Crystal	Symmetry	System	Theory	Remark	Result
alpha-Al₂O₃	-	calcium–zirconium defect pair (Ca_Al–Zr_Al), charge +2, spin 1, about C1 symmetry, nucleus: Al with 6 O at 1.80 to 2.03 Å, 1.97 Å from the atom with the most spin, mean of 2 alike	PBEsol on HSE06 geometries	the isotropic part lacks core polarization	isotropic hyperfine parameter a for ²⁷Al -6.46 MHz; axial part b of the aluminum-27 hyperfine interaction (A∥ = A_iso + 2b) -0.31 MHz
a-GeSe	-	reaction Ge-Ge + H2O → Ge-OH + H-Ge of one molecule with one Ge-Ge bond, product, at a typical 2.47 Å Ge–Ge bond, attacked Ge bonded to 2 Se and 2 Ge, leaving Ge to 2 Se and 2 Ge at 91°, 102° and 151° to the bond	r2SCAN+rVV10	a learned potential made the glass	distance d between the Ge at the site of attack and the leaving Ge 3.46 Å; d(Ge–O) between the attacked atom and the O from the molecule 1.82 Å; d(O_molecule–H_transferred) 2.40 Å; interatomic distance between the departing Ge and the migrating H 1.53 Å
m-HfO₂	-	tin–oxygen defect pair (Sn_Hf–Oᵢ), charge -1, spin 1/2, about C1 symmetry, nucleus: Hf with 8 O at 2.05 to 2.33 Å, 2.18 Å from the atom with the most spin	DD-PBE0 on HSE06 geometries	this charge is never the stable one; the isotropic part lacks core polarization	Hf-177 isotropic HFCC -20.5 MHz; ¹⁷⁷Hf anisotropic hyperfine parameter b (A∥ = a + 2b) -0.65 MHz
GaN	P6₃mc	N knock-on, wurtzite lattice, 4 Ga nearest neighbours, simulation cell of 192 atoms at 0 K, initial velocity at roughly 3° to [0001̄] and 3° to the direction towards a bonded neighbour, along a line passing 0.1 Å from the Ga atom 1.9 Å in front, a single 74 eV recoil event	HSE06 on r2SCAN geometries	not checked against measurements; the pseudopotentials are a few % off in the closest collision	excess potential energy ΔE_pot over the pristine lattice at the trajectory's highest-energy snapshot 61.55 eV
α-cristobalite SiO₂(101) slab with 4.9 single Si–OH groups per square nanometer of surface	-	reaction Ga-O-H* + InMe3 → Ga-O-InMe2* + CH4 (next cycle's ligand exchange; following O-H* + GaMe3 → O-GaMe2* + CH4 and then O-GaMe2* + H2O → O-GaMe(OH)* + CH4 and then O-GaMe(OH)* + H2O → O-Ga(OH)2* + CH4; the grafted Ga is bonded to one O and one OH of the surface), calculated in a cell of 1.63 square nanometers	r2SCAN+rVV10	the reference surface relaxed to a lower form; the starting fragment isn't quite the equation's	ZPE(TS) − ZPE(adsorbed reactants) -0.11 eV; ΔE_ZPE of the TS, referenced to infinitely separated reactants -0.06 eV; ZPE(adsorbed pre-reaction complex) − ZPE(separated reactants) 0.04 eV; ZPE(separated products) − ZPE(separated reactants) 0.03 eV
gas-phase insertion pathway from RhCl₃ + GeH₂ to Rh(GeH₂Cl)Cl₂	-	-	transition-state theory with Eckart tunneling on PW6B95-D3(BJ)//ωB97X-D3(BJ)	the same calculation in ωB97M-V missed its lab check on rates; in ωB97M-V at 300 °C it's limited by collisions, so only an upper bound; a ground state's spin is unsure; needs a change of spin, so may be far slower; overstated, as the saddle lies below the reactants; may be far slower at low pressure	log10 of the high-pressure-limit rate constant (cm³ molecule⁻¹ s⁻¹) for the singlet pathway at 100 °C -9.5; log10 of the high-pressure-limit rate constant (cm³ molecule⁻¹ s⁻¹) for the singlet pathway at 200 °C -9.5; log10 of the high-pressure-limit rate constant (cm³ molecule⁻¹ s⁻¹) for the singlet pathway at 300 °C -9.4; log10 of the high-pressure-limit rate constant (cm³ molecule⁻¹ s⁻¹) for the singlet pathway at 400 °C -9.4
amorphous indium gallium zinc oxide with an atomic ratio of In:Ga:Zn = 5:1:6	-	O atom (neighbours Ga at 1.81 Å (which has 4 O), Zn at 2.13 Å (4 O), In at 2.18 Å (6 O), In at 2.30 Å (6 O)), no defects, quench no. 7, restructured to lower energy, spectral broadening 1 eV, energy calibration based on the experimental peak position of ZnO	r2SCAN with a full core hole	not checked against measurements; a learned potential made the glass	O K-edge absorption cross section at the 1st of 2 peaks 1.21 Mb; O K-edge absorption cross section at the 2nd of 2 peaks 0.55 Mb
otherwise clean Si (001)-2×1 surface with +1.5% in-plane lattice strain	-	reaction SiH2Cl* → SiHCl* + H* (decomposition of an adsorbed fragment; the group's H moves to a surface Si atom that is two bonds from its site) at the two atoms of one dimer (Si-SiH2Cl and Si-Cl), cell cross-section 2.44 nm² parallel to the surface	r2SCAN+rVV10	not checked against measurements; a bare dimer is flat rather than buckled in some state; a ligand bridges two atoms, which the equation doesn't show; a state may be no true minimum; its electronic state is in doubt; on this stretched face a flat dimer may be lower; the reference surface relaxed to a lower form	reaction energy ΔE 0.15 eV
single interstitial K atom in a-Cu₅₀Ta₅₀	-	relaxed from the largest voids, site-averaged	RPBE on r2SCAN geometries	the same calculation in r2SCAN missed its lab check; a learned potential made the glass; single hops understate the barrier to diffusion	minimum single-hop barrier 1.32 eV
W(110) with one threefold-site O atom per two top-layer W atoms (2×1 periodicity)	-	Si atom (in C3H9Si; bonded to 3 C, and to O of the surface) of reacted SiMe3Cl (split into C3H9Si (on O) and Cl (on W)), θ = 0.88 nm⁻²	RPBE ΔSCF on r2SCAN+rVV10 geometries	its lab check passed, but had no case like this; other products may be lower	binding energy of the Si 2p3/2 photoemission line (zero at the Fermi level, calibrated using one measured line) 101.04 eV
2H-AlN	-	hafnium substituting for aluminum, charge -1, spin 1, about Cs symmetry, nucleus: Al with 4 N at 1.90 to 1.94 Å, 2.9 Å from the atom with the most spin, mean of 2 alike	PBEsol on HSE06 geometries	the ground state is unsure	e²qQ/h of ²⁷Al -3.36 MHz; integrated spin magnetization in the atom's Voronoi volume 0.142 electrons
baddeleyite (ZrO₂)	-	interstitial oxygen, net magnetization 1 μB (q = +1), 0 μB (q = 0)	HISS	one charge is never the lowest (negative U)	generalized coordinate change ΔQ, charge states +1/0 5.73 amu^½ Å; ΔR_max between charge states +1 and 0 0.87 Å